| Compound | Case | Functional | Remark | Highest temperature of the ALD window (scanned from 50 to 400 °C) [°C] |
|---|---|---|---|---|
| thermal ALD of Cu on Cu(111) from Cu(hfac)2, then chd | doses: 10 Pa for 2 s then 100 Pa for 10 s, with 5 s purges, chd: 1,3-cyclohexadiene, hfac: hexafluoroacetylacetonate | a mean-field microkinetic model on optB88-vdW//rev-vdW-DF2 (worse than guessing on published processes) | this model missed its lab check; the precursor already loosens a ligand as it lands; the model has no sink for the precursor's carbon, so any that stays limits growth; no sign that the precursor is stable | 250 |
| W(C₆H₆)₂/H₂O₂ thermal ALD process for W on W(110) | doses: 10 Pa for 2 s then 100 Pa for 10 s, with 5 s purges | a mean-field microkinetic model on rev-vdW-DF2 (worse than guessing on published processes) | this model missed its lab check; the model has no sink for the precursor's carbon, so any that stays limits growth; no sign that the precursor is stable; saturation is unsure, as dense layers rebuild the surface; rests on which adsorbates are assumed to crowd each other; the precursor may go on decomposing, so the real window may end far lower; the film may be impure | 400 |
| thermal (non-plasma) ALD of Ni on Ni(111), a NiCp(NO) half-cycle followed by an O₃ half-cycle | doses: 10 Pa for 2 s then 100 Pa for 10 s, with 5 s purges | a mean-field microkinetic model on r²SCAN+rVV10//rev-vdW-DF2 (worse than guessing on published processes) | this model missed its lab check; the growth of metal is probably false, as such processes give oxides; the model has no sink for the precursor's carbon, so any that stays limits growth; no sign that the precursor is stable; saturation is unsure, as dense layers rebuild the surface | 400 |
| thermal ALD of Ru on Ru(101̄5) using Ru(dmpd)2 followed by O₂ and then H₂ | doses: 10 Pa for 2 s then 100 Pa for 10 s then 100 Pa for 10 s, with 5 s purges, dmpd: 2,4-dimethylpentadienyl | a mean-field microkinetic model on rev-vdW-DF2 (worse than guessing on published processes) | this model missed its lab check; every site acts as a step edge in the model; the precursor already loosens a ligand as it lands; the model has no sink for the precursor's carbon, so any that stays limits growth; no sign that the precursor is stable; the precursor may go on decomposing, so the real window may end far lower; the film may be impure; by-products leave only because the model's crowding weakens their binding | 400 |
| plasma-free (thermal) ALD of Mo on Mo(111) (pulse order: CpMo(CO)2(π-allyl), O₃, H₂) | doses: 10 Pa for 2 s then 100 Pa for 10 s then 100 Pa for 10 s, with 5 s purges | a mean-field microkinetic model on optB88-vdW//rev-vdW-DF2 (worse than guessing on published processes) | this model missed its lab check; the precursor already loosens a ligand as it lands; the model has no sink for the precursor's carbon, so any that stays limits growth; no sign that the precursor is stable; saturation is unsure, as dense layers rebuild the surface | 400 |
| Co(CH₂CHCH₂)(CO)₃/N₂O thermal ALD process for Co on Co(0001) | doses: 10 Pa for 2 s then 100 Pa for 10 s, with 5 s purges | a mean-field microkinetic model on rev-vdW-DF2 (worse than guessing on published processes) | this model missed its lab check; may miss an oxide, with no Hubbard U; the model has no sink for the precursor's carbon, so any that stays limits growth; no sign that the precursor is stable; saturation is unsure, as dense layers rebuild the surface; rests on which adsorbates are assumed to crowd each other; the precursor may go on decomposing, so the real window may end far lower; the film may be impure | 400 |